Crystal	Symmetry	System	Theory	Remark	Result
GaSbO4	P1	-	SOGGA	-	electron effective mass 0.22 m_e
Ho₂CN₂O₂	P3̄m1, #164	at 10 GPa	SevenNet-0 (machine-learned potential)	-	volume 13.0 Å³/atom
Rh2Al3	Fddd	-	DFT-LDA	doubtful: it includes the strain energy of another functional's geometry	energy relative to the I4/mmm structure 28.04 meV/atom
CuCo₇	Imm2, #44	-	r²SCAN	-	density of states within about 0.2 eV of the Fermi level 0.635 states/eV per atom; spin polarisation near the Fermi level -59.11 %; largest spin moment on one atom 1.918 μB
Al₅N₂Sb₃	Cm, #8	-	PET-MAD-S 1.6 (machine-learned potential)	-	volume 19.7 Å³/atom
PdMnCo₂	P4/nmm, #129	-	PET-OMat-S (machine-learned potential)	-	shear modulus (Hill average) 73.42 GPa; Young's modulus (Hill average) 189.6 GPa; elastic constant C11 215.8 GPa; elastic constant C12 106.1 GPa; elastic constant C13 130.4 GPa; elastic constant C33 198.5 GPa
A15 trimolybdenum silicide	Pm3̄n, #223	-1.5% biaxial strain in the (001) plane	GGA-PBEsol	-	energy relative to the unstrained cell 12.17 meV/atom; mean in-plane stress, positive in tension -9.058 GPa
Bi₄CrTe₇	C2/m, #12	-1.6% biaxial strain in the (010) plane	GGA-PBEsol	-	lattice constant a 13.80 Å; lattice constant b 4.378 Å; lattice constant c 12.85 Å; density 7.871 g/cm³; mean distance to the nearest neighbour 2.920 Å; shortest distance from Te to its first shell of neighbours 2.670 Å
PbCu₃	I4/mmm, #139	-	r²SCAN	-	density of states within about 0.2 eV of the Fermi level 0.272 states/eV per atom; mean Fermi velocity 9.272 10⁵ m/s; energy relative to the Pmmn structure 87.96 meV/atom
Al₂InAs₃	Imm2, #44	-1% uniaxial strain along [001]	DFT-LDA	-	volume 23.8 Å³/atom
SrCsH₃	Pm3̄m, #221	+1% uniaxial strain along [001]	r²SCAN	-	lowest optical phonon at the zone centre (negative if imaginary) 66.93 cm⁻¹
FePd₃Co₂	Pmm2, #25	-	GGA-PBEsol	-	volume 12.9 Å³/atom
V3Al	Pm-3n	+0.5% biaxial strain in the (001) plane	LDA (VWN)	-	density of states within about 0.2 eV of the Fermi level 1.839 states/eV per atom
Zr₃Ba₄O₁₀	I4/mmm, #139	-	HSE	-	lattice constant a 4.193 Å; lattice constant c 30.16 Å; density 6.156 g/cm³; mean distance to the nearest neighbour 2.256 Å
Cu₃MoS₄	P4̄2m, #111	-	r²SCAN	-	volume 18.9 Å³/atom
Al₄FeSc₂Ge₂	I4/mmm, #139	-	HISS	-	volume 16.7 Å³/atom
Sc₃AsSeS	Imm2, #44	-	MS-B86bl	-	volume 19.9 Å³/atom
Ga2Sn4BiAs	Aem2	+2.4% biaxial strain in the (001) plane	PET-OMat-S (machine-learned potential)	-	energy relative to the unstrained cell 6.032 meV/atom; mean in-plane stress, positive in tension 1.194 GPa
Au₄V	C2/m, #12	+3% biaxial strain in the (100) plane, other dimensions held	HSE	-	calculated band gap 0.00 eV
HgCd₂S₂Se	Imm2, #44	-	r²SCAN	-	density 5.872 g/cm³; mean distance to the nearest neighbour 2.571 Å; lattice constant a 4.235 Å; lattice constant b 12.70 Å; lattice constant c 5.980 Å; mean distance from the Hg site to its 4 nearest neighbours 2.620 Å
Mn₃STe₂	Imm2, #44	-	HSE	not the ground state	magnetic moment 2.50 μB/atom
SnPb5S2Se4	C2/m	-	r²SCAN	-	density 7.544 g/cm³; mean distance to the nearest neighbour 3.005 Å; lattice constant a 18.76 Å; lattice constant b 4.300 Å; lattice constant c 8.605 Å; β of the conventional cell 103.3 °
Au2AlGaSe4	I222	-	evGW@r2SCAN	-	calculated smallest direct gap 1.762 eV
AgPd₅P	P4/mmm, #123	-	GGA-PBEsol	-	reflectance at 589 nm 57.03 %; refractive index at 589 nm 2.466; extinction coefficient at 589 nm 3.308; extinction coefficient at 193 nm 1.491
ordered Sn₀.₅Ge₀.₅Si₂N₄	Pm, #6	-1% uniaxial strain along [100]	r²SCAN	-	lattice constant a 7.744 Å; lattice constant b 3.016 Å; lattice constant c 7.913 Å; density 4.266 g/cm³; mean distance to the nearest neighbour 1.756 Å; shortest distance from Sn to its first shell of neighbours 1.942 Å
SnPt₁₄Mn	P4/mmm, #123	-	MACE-MPA-0 (machine-learned potential)	-	shear modulus (Hill average) 58.15 GPa; Young's modulus (Hill average) 160.9 GPa; elastic constant C11 327.3 GPa; elastic constant C12 164.8 GPa; elastic constant C13 201.6 GPa; elastic constant C33 286.9 GPa
ordered Ga₀.₈₇₅Al₀.₁₂₅N	Cm, #8	at 8 GPa	mBJ	-	calculated band gap 3.53 eV
In₃Pd₄	I4/mmm, #139	-	r²SCAN	-	volume 17.7 Å³/atom
Al₄CuCo₅	P4/mmm, #123	at 10 GPa	PBEsol+SOC	-	calculated band gap 0.00 eV
Au₂CaSe₄	I4₁/a, #88	at 1 GPa	MACE-MPA-0 (machine-learned potential)	-	volume 24.9 Å³/atom
SnSb₄Se₇	P3̄m1, #164	-	r2SCAN+rVV10	-	formation energy -0.30 eV/atom
NaLa2O3H	Immm	-	TASK	-	electron effective mass 0.92 m_e